formula  space group  case  functional  remark  result
silanol-terminated SiO2 (α-cristobalite, (101) face) with 4.9 single ≡Si–OH sites per nm²  -  C atom (bonded to H, 2 C and La; one of 15 alike) of intact adsorbed LaCp3, coverage 0.61 per nm²  HSE06 ΔSCF on r2SCAN+rVV10 geometries  not checked against measurements; less sure, as electrons probably drifted into a level that the hole pulls down  core-level C 1s binding-energy shift (relative to C bonded to H, 2 C and La in gaseous LaCp3) -0.51 eV
bare W(110) versus amorphous Si3N4 with 4.3 NH2 and 4.3 NH per nm²  -  initial uptake of tetraisopropoxohafnium after the inhibitor aniline (100 Pa; a layer with a one-molecule gap in each cell wherever it stays), precursor at 10 Pa  transition-state theory on rev-vdW-DF2//r2SCAN+rVV10 (no better than guessing on published processes)  this method missed its lab check on sticking probabilities; first steps on ideal surfaces, not a film's selectivity; one patch of a glass that a learned potential made; the slab has a lower form; this approach missed its lab check on selectivity; uptake on W(110) may be too high  log10 of the uptake rate on W(110) over that on Si3N4 (150 °C) 0.1; log10 of the uptake rate on W(110) over that on Si3N4 (250 °C) 1.6; log10 of the uptake rate on W(110) over that on Si3N4 (350 °C) 2.9
CH3 on CH3C/Ir(111) at a precoverage of 5.8 CH3C/nm²  -  1.03 nm² cell  RPBE//rev-vdW-DF2  the same calculation in rev-vdW-DF2 missed its lab check on clean surfaces  adsorption energy (negative if bound) -1.38 eV; change in adsorption energy from the clean surface (positive if weaker) 0.30 eV
zinc telluride ZnTe  F-43m  intrinsic-type stacking fault on the (111) plane, under 3% compressive strain along the plane's normal, counting the work against that constant stress  LDA on r2SCAN geometries  -  step in an electron's potential energy across the fault (going towards the cation face) -0.036 eV
a-In-Zn-O (cation ratio In:Zn = 1:3)  -  O atom (bonded to 3 In and 1 Zn; 3.40 Å from the defect) at interstitial H (charge -1; as a hydroxyl; nearest metals Zn at 2.3 Å, Zn at 2.5 Å, Zn at 2.6 Å, In at 2.7 Å and Zn at 3.0 Å)  r2SCAN  such values missed their lab check; a learned potential made the glass; it may ionize in a larger cell; metals trap two of the electrons, and in HSE06 such forms are almost never as stable as charge +1  quadrupole coupling C_Q of ¹⁷O 3.41 MHz; field-gradient asymmetry η 0.16
inward diffusion of N at the Pt(111) surface  -  2.1 N atoms/nm², from its most stable site on the surface to that up to 2.15 Å deep  RPBE on rescaled rev-vdW-DF2 geometries  -  overall barrier (without zero-point energy) 0.86 eV
amorphous InGaZnO4 of low density (4.75 g/cm³)  -  O atom (bonded to 2 In, 1 Ga and 1 Zn; 3.04 Å from the defect) at interstitial H (charge +1; as a hydroxyl; nearest metals Zn at 2.3 Å, Zn at 2.4 Å, In at 2.6 Å, Zn at 2.7 Å and Ga at 2.9 Å)  HSE06 on r2SCAN geometries  such values missed their lab check; a learned potential made the glass  quadrupole coupling C_Q of ¹⁷O 4.14 MHz
interstitial O in amorphous In-Zn-O with an In/Zn atomic ratio of 5/1  -  at a site where it rests at charge 0 as a peroxide ion, with O bonded to Zn at 1.98 Å, Zn at 2.05 Å, In at 2.22 Å, and O bonded to Zn at 2.01 Å, In at 2.42 Å, In at 2.44 Å  HISS  a learned potential made the glass; not checked against measurements, and a related check on crystals missed; a single hole may be bound too weakly; one site in one model; includes a lasting rearrangement of the glass  effective correlation energy U -1.06 eV
bare (100) face of TiN  -  reaction C5H4N* + H2 → pyridine + H* at a full inhibitor layer of pyridine (bound by pyridine → C5H4N* + ½ H2; 4.5 per nm²), 1.78 nm² cell, gas at 10 Pa  transition-state theory on optB88-vdW//r2SCAN+rVV10  r2SCAN+rVV10 missed its lab check on layers' densities and losses  Arrhenius activation energy of the reaction from the adsorbed state (250 °C) 0.59 eV; log10 of the rate constant of the reaction from the adsorbed state in s⁻¹ (250 °C) 6.5; log10 of the reverse rate constant in s⁻¹ (250 °C) 4.8; Arrhenius activation energy of desorption of the gaseous product (250 °C) 1.18 eV; log10 of the rate constant of desorption of the gaseous product in s⁻¹ (250 °C) 6.2; log10 of the reaction probability per collision (250 °C) -7.9
unsupported 6-cation-layer (001) slab cleaved from ferroelectric o-HfO2 (Pca21)  -  polar axis c, with 2 HF taken up on each face per 26 Å² cell, faces named by its polarization as cut  r2SCAN+rVV10  not checked against measurements; the film left that phase as it relaxed, and what it became depends on the search; rough, as the bare film leaves this phase  energy change from the bare film (per HF taken up, negative if favorable) -2.354 eV
Cu substituting for Si at the coincidence interface of Si-terminated CoSi2(111) with Ta-terminated WC-type TaN(0001)  -  one solute atom per 0.86 nm², matched at 7:12 surface cells, rotated by 10.9°, TaN strained by -2.2% and -2.2%  r2SCAN  not checked against measurements; an idealized interface, with no sites tried inside the TaN  segregation energy from a substitutional site in bulk CoSi2 (negative if bound) (most stable site) -0.73 eV
gaseous HfCl3(OiPr)⁻  -  doublet, anion of: trichloro(isopropoxo)hafnium  ωB97X-D3(BJ)  -  zero-point energy 2.747 eV
reaction Ru(cyclo[CCHCHCHCHCH])(chd)* → Ru(chd)* + cyclo[CCHCHCHCHCH]* on Ru(0001) precovered with 7.5 CO per nm²  -  1.59 nm² cell, chd: 1,3-cyclohexadiene  RPBE//rev-vdW-DF2  -  activation barrier from the adsorbed reactant 0.91 eV; reverse activation barrier from the separately adsorbed products 0.64 eV
the reaction Mo(CH3C(CH2)(CH3)N)((CH3)3CN)* → Mo((CH3)3CN)* + CH3C(CH2)(CH3)N* on Mo(321)  -  -  RPBE//rev-vdW-DF2  this method puts whole depositions too far uphill  reaction energy (each species adsorbed separately) 0.30 eV
H-covered GaP(001)-2×2  -  reaction SiH4(g) + H* → SiH3* + H2(g) (exchange with a surface group; the molecule's H atom bonds to the surface group's H atom, and the rest of the molecule stays on the surface) at a surface P atom, one H on each dimer, 1.18 nm² cell  transition-state theory on rev-vdW-DF2//r2SCAN+rVV10  not checked against measurements  log10 of the rate of crossing the barrier in s⁻¹ (from the gas at 1 Torr, per free site, 400 °C) -5.5; log10 of the rate of crossing the barrier in s⁻¹ (from the gas at 1 Torr, per free site, 550 °C) -3.9; log10 of the rate of crossing the barrier in s⁻¹ (from the gas at 1 Torr, per free site, 700 °C) -2.8; log10 of the rate constant of crossing the barrier in s⁻¹ (from the adsorbed state, 400 °C) 1.8
(010) 180° domain wall in orthorhombic Pca21 ZrO2  -  with the tetragonal pattern kept and the polar layers shifted by half a cell, strained across the polar axis by +3% along a and 0% along b  r2SCAN  not checked against measurements  wall energy 207.1 mJ/m²; barrier for the whole wall to move one step (with oxygen staying in its cation tetrahedron) 6.4 mJ/m²; change in polarization across the wall (with oxygen staying in its cation tetrahedron) 86.1 μC/cm²